Simulation summary

The (110) surface of Nd7ThRu8O24 [Pm] was studied in DFT (r2SCAN), where its E_surf equals 1.51 J m-2.